Simulation summary

Formula & System & Functional & Remark & Result \\
\hline
BN in the cubic F-43m structure with 6.25% of the B atoms replaced by Cd (5.3×10²¹ cm⁻³) & neutral dopants on a regular lattice, r2SCAN cell of the dopant-free crystal, SOC off & TASK on r²SCAN geometries & not checked against measurements; its carriers are neither clearly free nor bound; the valence band edge is ill-defined & calculated second-lowest minority-spin in-gap impurity band, mean energy above the VBM 0.63 eV; calculated energy of the bottom of the second-lowest minority-spin in-gap impurity band above the valence-band maximum 0.45 eV; calculated top of the second-lowest in-gap impurity band (minority spin) vs. VBM 0.96 eV; band filling of the second-lowest minority-channel impurity band inside the gap 52 %; Cd-projected weight of the second-lowest minority-spin IB in the gap 20 %; neighbor-atom character around Cd of the second-lowest in-gap impurity band in the minority-spin channel 44 % \\
4H polytype of SiC (P6₃mc) in which magnesium occupies 1.56% of the carbon sites (7.6×10²⁰ dopants per cm³) & neutral dopants in a periodic cell, on a hexagonal site adjacent to 4 Si, pure-host r2SCAN lattice, site symmetry m, spin-orbit coupling excluded & TASK on r²SCAN geometries & not checked against measurements; another form is close in energy, and other methods may prefer it & calculated second-lowest minority-spin in-gap impurity band, mean energy above the VBM 2.52 eV; calculated energy of the bottom of the second-lowest minority-spin in-gap impurity band above the valence-band maximum 2.44 eV; calculated top of the second-lowest in-gap impurity band (minority spin) vs. VBM 2.57 eV; band filling of the second-lowest minority-channel impurity band inside the gap 0.0 %; Mg-projected weight of the second-lowest minority-spin IB in the gap 7 %; neighbor-atom character around Mg of the second-lowest in-gap impurity band in the minority-spin channel 41 % \\